First-principles data

CdPo (F-43m), (110) surface, 11.8 Å film by DFT (PBEsol) => ionisation energy 4.82 eV
La3Ru2 (R-3c), neutral H(i) center, 30 atoms per supercell by DFT (r2SCAN) (remark: doubtful: the cells may differ in a second way, such as a distortion that only some of them made, so their differences needn't come from the stated change) => density of states N(E) averaged over approximately EF ± 0.4 eV 0.547 states/eV per atom
potassium dititanate(010) (C2/m), film thickness 7.5 Å by hybrid DFT (HSE06) => surface energy γ 0.54 J/m2
CoIn6Bi2 (P-62m), (10-10) surface, 13.8 Å film by DFT (r2SCAN) => workfunction 4.29 eV
YScGa6Al4N12 (C2) by DFT (r2SCAN) => absorption edge at α = 10 μm⁻¹ 4.122 eV, reflectivity R(λ = 589 nm) 16.99 %, real part of the complex refractive index at 589 nm 2.402, extinction coefficient k at 589 nm 0.000, real part of the complex refractive index at 193 nm 2.751, extinction coefficient k at 193 nm 1.611
L12 TaCo3, Al(Ta) center, 1 of 8 replaced by r2SCAN+SOC => density of states N(E) averaged over approximately EF ± 0.4 eV 0.898 states/eV per atom
Ca6AuAg (I4/mmm), neutral Ar(i) center, 32 atoms per supercell by DFT (r2SCAN) => density of states N(E) averaged over approximately EF ± 0.4 eV 0.815 states/eV per atom
Nb4WMo5 (P4/mmm), (110) surface, 4.5 Å film by DFT (PBEsol) => workfunction 4.50 eV